DFT results

TiSiO4 (F-43m), H_i× defect, supercell size: 24 atoms, reference: pure elements
functional: HSE06
remark: doubtful: it includes the strain energy of another functional's geometry
formation energy E_f: 2.27 eV

Ga4Al4P7As (R3m), V_Ga× defect (site 3 of 4), supercell size: 48 atoms, reference: pure elements
functional: LDA
remark: doubtful: it includes the strain energy of another functional's geometry
formation energy E_f: 4.68 eV

Zr3TiWSi3 (P-6c2), Zr_i× defect, supercell size: 32 atoms, reference: pure elements
functional: PET-OMat-S (machine-learned potential)
formation energy E_f: 3.73 eV

ScCu4P2 (P4_2/mnm), Sc_Cu× defect, supercell size: 28 atoms, reference: pure elements
functional: LDA
remark: doubtful: it includes the strain energy of another functional's geometry
formation energy E_f: -0.68 eV

HfSn3S5Se3 (Pm), neutral Se-on-S antisite (site 5 of 5), 36-atom cell, from the pure elements
functional: r2SCAN+D3(BJ)-ATM
remark: doubtful: it includes the strain energy of another functional's geometry
formation energy E_f: 0.24 eV

ordered GaTe0.5S0.5 (Cm), V_Ga× defect (site 1 of 6), supercell size: 36 atoms, reference: pure elements
functional: r2SCAN+D3(BJ)
formation energy E_f: 2.63 eV

Ge7Si2C3 (Cm), neutral C vacancy (site 3 of 3), 36-atom cell, from the pure elements
functional: PBEsol
formation energy E_f: -1.09 eV

Ga4Al4N7As (Cm), neutral Ga vacancy (site 1 of 4), 32-atom cell, from the pure elements
functional: PBEsol
remark: doubtful: a missing or small moment may come from starting with too little spin, or none
formation energy E_f: 0.20 eV

ZrNbSi2As2 (P4mm), V_Nb× defect, supercell size: 24 atoms, reference: pure elements
functional: MS-B86bl
remark: doubtful: it includes the strain energy of another functional's geometry
formation energy E_f: 4.03 eV

MgLaPd2 (R-3m), V_Pd× defect, supercell size: 64 atoms, reference: pure elements
functional: N12
remark: doubtful: it includes the strain energy of another functional's geometry
formation energy E_f: 1.66 eV

CaLa4Ag5 (P4/mmm), neutral Ca-on-La antisite (site 1 of 2), 40-atom cell, from the pure elements
functional: PET-MAD-S 1.6 (machine-learned potential)
formation energy E_f: -0.08 eV

MgCd5S2Se4 (R3), V_S× defect (next to 4 Cd), supercell size: 24 atoms, reference: pure elements
functional: r2SCAN
formation energy E_f: 3.25 eV

Ti4AlC2S (P-6m2), V_Ti× defect (site 1 of 2), supercell size: 32 atoms, reference: pure elements
functional: PET-MAD-S 1.6 (machine-learned potential)
formation energy E_f: 4.31 eV

Sc4AuSeS2 (P2/m), V_Au× defect, supercell size: 32 atoms, reference: pure elements
functional: PBEsol
formation energy E_f: 1.37 eV

Cs2Al2P2O9 (P-1), V_Al× defect, supercell size: 45 atoms, reference: pure elements
functional: r2SCAN
formation energy E_f: 13.26 eV

Sr3ScIn12 (P4/mmm), Sr_i× defect, supercell size: 32 atoms, reference: pure elements
functional: r2SCAN
formation energy E_f: 0.42 eV

Cd8SSeTe6 (R3m), V_Cd× defect (site 5 of 8), supercell size: 48 atoms, reference: pure elements
functional: PET-OMAD-S (machine-learned potential)
formation energy E_f: 2.32 eV

SrHf2N3 (Immm), V_Sr× defect, supercell size: 30 atoms, reference: pure elements
functional: HSE06
remark: doubtful: it includes the strain energy of another functional's geometry
formation energy E_f: 1.07 eV

K2LiSb (Cmcm), Li_Sb× defect, supercell size: 32 atoms, reference: pure elements
functional: r2SCAN
remark: doubtful
formation energy E_f: 3.82 eV

HfPt2Si2 (I4/mmm), neutral Si vacancy, 25-atom cell, from the pure elements
functional: PET-OMat-S (machine-learned potential)
remark: doubtful: it relaxed to a cell whose proportions differ from the given one's by over 8%
formation energy E_f: 1.02 eV

Ir2CoNiAl4 (P4/mmm), O_i× defect, supercell size: 32 atoms, reference: pure elements
functional: PBEsol
formation energy E_f: -1.33 eV

Ga5P4Sb (Cm), neutral Ga interstitial, 30-atom cell, from the pure elements
functional: MACE-MPA-0 (machine-learned potential)
formation energy E_f: 2.06 eV

ordered Cd0.4Zn0.6Te (R3m), Zn_Te× defect (site 4 of 5), supercell size: 40 atoms, reference: pure elements
functional: PBEsol
remark: doubtful
formation energy E_f: 3.15 eV

TaSn3S2Se6 (P3m1), V_S× defect (next to 3 Ta), supercell size: 36 atoms, reference: pure elements
functional: r2SCAN
remark: doubtful: it includes the strain energy of another functional's geometry
formation energy E_f: 2.68 eV

Pd2AsSe (P2_1/c), Se_i× defect, supercell size: 32 atoms, reference: pure elements
functional: HSE06
remark: doubtful: it includes the strain energy of another functional's geometry
formation energy E_f: 2.07 eV

Sr2Pd3InSn4 (P-4m2), V_Pd× defect (8-fold site), supercell size: 30 atoms, reference: pure elements
functional: r2SCAN+SOC
remark: doubtful: it includes the strain energy of another functional's geometry
formation energy E_f: 1.19 eV

Ag9Cu (Pmmm), neutral B interstitial, 40-atom cell, Cu-rich
functional: r2SCAN+SOC
remark: doubtful: it includes the strain energy of another functional's geometry
formation energy E_f: 1.62 eV

VRuMo2O10 (P4), v_O× defect (next to 2 Ru), supercell size: 28 atoms, reference: pure elements
functional: r2SCAN
remark: doubtful
formation energy E_f: 3.65 eV

ordered Ta0.5Nb0.5Ge2 (C2/m), V_Ge× defect (next to 5 Ge, 3 Nb and 2 Ta), supercell size: 48 atoms, reference: pure elements
functional: r2SCAN+SOC
remark: doubtful: it includes the strain energy of another functional's geometry
formation energy E_f: 2.53 eV

keatite (SiO2), V_O× defect (site 3 of 3), O-rich limit, 36-atom supercell
functional: PBEsol
formation energy E_f: 5.40 eV

Sc3AlN2 (P63/mmc), neutral N vacancy, 48-atom cell, from the pure elements
functional: PBEsol
formation energy E_f: 4.65 eV

Y3Sc2 (R-3m), V_Y× defect (next to 3 Sc and 9 Y), Y-rich limit, 35-atom supercell
functional: LDA
remark: doubtful: it includes the strain energy of another functional's geometry
formation energy E_f: 2.03 eV